First-principles data

1. orthorhombic HfTi2N2 (Immm): DFT-HSE06 lowest optical phonon at the zone centre (negative if imaginary) 157.4 cm⁻¹
2. Sr2As2O2TeSe2 (C2/m): r2SCAN+D3(BJ) (remark: doubtful: it includes the strain energy of another functional's geometry) formation energy -1.5 eV/atom
3. t-zirconium(IV) oxide: DFT-r2SCAN lowest optical phonon at the zone centre (negative if imaginary) 102.1 cm⁻¹, mean electronic relative permittivity 5.074, long-wavelength refractive index (mean over directions) 2.253, birefringence (extraordinary less ordinary index) -0.132; vs experiment: electronic permittivity 4.9 (tetragonal, average over directions); ZrO2 (phase not stated): size of the birefringence 0.07; ZrO2 (tetragonal, P42/nmc): refractive index 2.05 (film, visible region, approximate)
4. rhombohedral PtNi3 (R-3m): SOGGA volume 12 Å³/atom